CdAs2 [I4122], at 600 K by r²SCAN+rVV10 → median phonon group velocity (heat-carrying modes, minimum-κ direction) 1.5 km s⁻¹, median relaxation time τ of the heat carriers in the most thermally resistive direction 18 ps
trigonal Ba4Ta2O9 [P-3c1] by r²SCAN (remark: has imaginary modes) → phonon ω_min (imaginary modes negative) -46 1/cm, ω_max 747 1/cm
cubic Mn4P6ON12 [I-43m] by r²SCAN and HSE06 → maximum longitudinal piezoelectric coefficient e_33* 0.19 C/m², longitudinal piezoelectric d constant maximised over direction 1.0 pC/N, largest shear component of the piezoelectric strain tensor 1.8 pC/N, magnitude of the hydrostatic piezoelectric coefficient d_h 0.0 pC/N, longitudinal piezoelectric g constant maximised over direction 13.7 mV m/N, max. coupling kt² 0.2 %
Zn2P2Se6 [R-3] by r²SCAN and r²SCAN+rVV10 → ε(0) 15.7
orthorhombic Sr2InTiS5 [Cmc2_1] by r²SCAN and HSE06 → wavenumber of the highest-lying longitudinal polar phonon 389 1/cm
MgHg2Te3 [Cmc21], holes by r²SCAN+SOC (remark: The undoped crystal's own electrons and holes change the coefficient by 10 μV/K or more up to 10¹⁸ per cm³ at 600 K and up to 10¹⁹ at 900 K, and the second set's often at heavier doping and lower temperature too. Those values, of which some even have their sign reversed, hang on the gap, and on giving electrons and holes the same relaxation time. r2SCAN usually makes a gap too narrow. HSE06 gives these bands a gap of 0.83 eV) → Seebeck coefficient at 300 K and a carrier concentration of 1e+18 cm⁻³ 441 μV/K, Seebeck coefficient at 300 K and a carrier concentration of 1e+19 cm⁻³ 258 μV/K, Seebeck coefficient at 300 K and a carrier concentration of 1e+20 cm⁻³ 116 μV/K, Seebeck coefficient at 300 K and a carrier concentration of 1e+21 cm⁻³ 30 μV/K
monoclinic BaTi3(BO3)4 [C2] by r²SCAN+U → ω_max 1442 1/cm, highest zone-center longitudinal optical phonon frequency 1442 1/cm, phonon band centre 518 1/cm, Θ_D from the first moment of the phonon DOS 993 K, maximum phonon gap width Δω_max 138 1/cm, zero-point vibrational energy (ZPVE) 96.3 meV/atom
monoclinic YCrOTe2 [C2/m], at 600 kelvin by r²SCAN → median phonon group velocity (heat-carrying modes, minimum-κ direction) 1.1 km s⁻¹, median relaxation time τ of the heat carriers in the most thermally resistive direction 4.6 ps
Ba4CaF10 [I4/m] by r²SCAN → ω_max 365 1/cm, highest zone-center longitudinal optical phonon frequency 365 1/cm, phonon band centre 192 1/cm, Θ_D from the first moment of the phonon DOS 368 K, maximum phonon gap width Δω_max 21 1/cm, zero-point vibrational energy (ZPVE) 35.7 meV/atom
Ca4BiNTe [Cmcm], holes by r²SCAN+SOC (remark: The undoped crystal's own electrons and holes change the coefficient by 10 μV/K or more up to 10¹⁸ per cm³ at 900 K, and the second set's often at heavier doping and lower temperature too. Those values hang on the gap, and on giving electrons and holes the same relaxation time. r2SCAN usually makes a gap too narrow. HSE06 gives these bands a gap of 0.87 eV) → Seebeck coefficient at 300 K and a carrier concentration of 1e+18 cm⁻³ 324 μV/K, Seebeck coefficient at 300 K and a carrier concentration of 1e+19 cm⁻³ 153 μV/K, Seebeck coefficient at 300 K and a carrier concentration of 1e+20 cm⁻³ 67 μV/K
Ba2CdAs2 [Cmc21] by r²SCAN and r²SCAN+rVV10 (remark: signs depend on the cell's orientation) → linear EO (Pockels) coefficient r13 1.11 pm/V, linear EO (Pockels) coefficient r33 -0.96 pm/V, linear EO (Pockels) coefficient r51 0.74 pm/V, linear EO (Pockels) coefficient r23 0.37 pm/V, linear EO (Pockels) coefficient r42 -0.24 pm/V
PtSiSb [Pbca], at 300 K by r²SCAN → median mean free path of heat-carrying phonons 120 nm, median group velocity v_g of the heat carriers 2.4 km s⁻¹, κ-weighted median phonon relaxation time 49 ps